First-principles data

With r2SCAN+rVV10, we obtain for K adatom on free-standing graphene with a 21.8° tilt grain boundary of pentagon-heptagon pairs (at the relaxed adatom position) (remark: the spin state depends on the k-mesh) a site-projected moment of K (Hirshfeld scheme) of 0.00 Bohr magnetons and a total magnetic moment of 0.6 Bohr magnetons.
With r2SCAN+rVV10, we obtain for one K atom on free-standing pristine monolayer 1H-WSe2 (where it lands) (remark: the spin state depends on the k-mesh) a site-projected moment of K (Hirshfeld scheme) of 0.00 Bohr magnetons and a total magnetic moment of 1 Bohr magnetons.
With r2SCAN+rVV10, we obtain for one K atom on free-standing monolayer 1H-WS2 with O in place of one S of the upper face (where it lands from below) (remark: the spin state depends on the k-mesh) a site-projected moment of K (Hirshfeld scheme) of 0.00 Bohr magnetons and a total magnetic moment of 1 Bohr magnetons.